Within r2SCAN+U, Sc2GaTiO6 (P63/mmc, #194) is found to have a volume of 13.8 Å³/atom.

patrónite (VS4) was studied in r2SCAN+rVV10, where its shear modulus equals 11 GPa and its Young's modulus equals 29 GPa.

Within r²SCAN, Fe2Co3Al (Cmmm, #65) is found to have a volume of 11.4 Å³/atom.

SnGe2O5 (P21/c, #14) was studied in r2SCAN+rVV10, where its net magnetic moment equals 0.00 μB/atom.

Within PBEsol+DMFT at 600 K with a fixed double counting, paramagnetic, TiMo4Mn3 (R-3m, #166) (double counting: fixed, kelvin: 600) is found to have a paramagnet's gap by DMFT of 0.0 eV, a mass enhancement by DMFT of 1.50, an electronic heat capacity coefficient γ by DMFT, per formula unit of 23.1 mJ/(mol K²), a paramagnet's largest lasting local moment along one axis by DMFT of 0.70 μB and a largest instantaneous local moment along one axis by DMFT of 2.12 μB.

Th2VMn3 (P63/mmc, #194) was studied in r2SCAN+rVV10, where its volume equals 19.9 Å³/atom.

Within r²SCAN, Ba2AgAu6 (C2/m, #12) is found to have a net magnetic moment of 0.00 μB/atom.

Within G0W0 with the Bethe-Salpeter equation (from r2SCAN), SrLa2WO7 (P21/c, #14) is found to have a calculated optical gap by G0W0 and the Bethe-Salpeter equation of 4.10 eV, an energy of the lowest direct exciton by G0W0 and the Bethe-Salpeter equation of 4.14 eV and a calculated binding energy of the exciton that the optical gap counts of 1.02 eV.